Calculated properties

α-quartz SiO2 (P3_221, No. 154), Br on the O site, net spin 0 μB at charge +1 and 1 μB at charge 0 | r²SCAN (remark: such values missed their lab check) | lattice relaxation energy in charge state +1, starting from the relaxed structure of charge state 0 3.07 eV
a-HfO2 with an OH site density of 6.7 sites/nm², reaction [C5H7O2]* + Ru(EtCp)2 → EtCp* + [C5H7O2]Ru(EtCp)* (Ru(EtCp)2 = bis(ethylcyclopentadienyl)ruthenium) at a full inhibitor layer of acetylacetone (enol) (bound by Hacac + OH* → C5H7O2* + H2O; 3.3 per nm²), 1.19 nm² cell, gas at 10 Pa | transition-state theory on ωB97M-V//r2SCAN+rVV10 (remark: not checked against measurements; crowded by its periodic images; from a constrained structure, not a true saddle; one patch of a glass that a learned potential made; with estimated vibrations) | log10 of the rate constant from the adsorbed state in s⁻¹ at 250 °C -34.8
the gas-phase dissociative electron attachment e⁻ + SnF4(C2H4) → SnF3(C2H4)⁻ (as loosely held pieces) + F | ωB97M-V//ωB97X-D3(BJ) (remark: not checked against measurements) | 0 K thermochemical limit for the reaction 0.53 eV
amorphous Al2O3 film on a monolayer of MoS2, added F atom (bonded to 1 Al at 1.66 Å; 0.8 Å into the amorphous Al2O3 from the interface) at an O dangling bond (backed by one Al) with F in place of the O (charge 0; 0.8 Å into the amorphous Al2O3 from the interface) in a stack | PBEsol ΔSCF on HSE06+D3(BJ) geometries (remark: atoms' shifts narrowly missed their lab check; one small model of the interface) | core-level F 1s binding energy (from the valence band maximum of monolayer MoS2, calibrated to one measured line) 683.97 eV
the reaction Ru(hfac)2(CO)2* → Ru(hfac)2(CO)* + CO* on Ru(0001), hfac: hexafluoroacetylacetonate | harmonic transition-state theory on RPBE//rev-vdW-DF2 (remark: the reactant is unbound in this method, so this means little) | log10 k_f(200 °C) in s⁻¹ 13.0 | log10 k_f(300 °C) in s⁻¹ 13.1 | log10 k_f(400 °C) in s⁻¹ 13.1
clean Si(001)-2×1, band of the twist of GeH2 bonded to Ge and Si (one mode per cell) at the reacting site after the step Ge2H6(g) → Ge2H5* + H* (at neighbouring atoms of two dimers in one row (bare Si and bare Si)), 2.4 nm² cell | rev-vdW-DF2 (remark: not checked against measurements; the product may have lower forms) | infrared intensity per cell for polarization perpendicular to the surface 0.1 km/mol
Al3Ti (I4/mmm), randomly placed Ti vacancies, D022 structure, 6.2 per 100 lattice sites, or 25% of the Ti sites | r2SCAN on PBEsol geometries | g(E_F), electronic density of states per atom at the Fermi level 0.42 states/(eV atom)
polar orthorhombic (Pca21) ZrO2 with In on 6.25% of the cation sites and Nb on 6.25% of the cation sites, stress-free, one quasi-random Zr28In2Nb2O64 cell, uniform polarization reversal through the tetragonal structure | r2SCAN+rVV10 (remark: this method missed its lab check; real films switch at far lower fields) | forward-switching intrinsic E_c, from the steepest gradient of the energy–polarization path 9.4 MV/cm | E_c,int from the path's maximum slope, backward direction 9.9 MV/cm
isolated Cr adatom on Mo(110) | r2SCAN+rVV10 (remark: this method missed its lab check on barriers; functionals disagree on its spin) | lowest hopping diffusion barrier 0.305 eV
the reaction BH3* → BH2* + H* on Rh(111) | rev-vdW-DF2 (remark: not checked against measurements) | energy of reaction with all species adsorbed separately -0.12 eV
low-density a-InGaZnO4 (ρ = 5.24 g/cm³), Zn atom (neighbours O at 1.87, 1.95 and 1.96 Å; nearest metal Ga at 3.10 Å), defect-free, quenched sample 3 | HSE06 ΔSCF on r2SCAN geometries (remark: not checked against measurements; a learned potential made the glass) | E_B(Zn 2p) − ⟨E_B(Zn 2p, defect-free film)⟩ 0.85 eV
the reaction TiF4* + SiCl3* → TiF3* + SiCl3F* on Si-terminated C54-TiSi2(111) | optB88-vdW//rev-vdW-DF2 (remark: this method puts whole depositions too far uphill) | energy of reaction with all species adsorbed separately 0.14 eV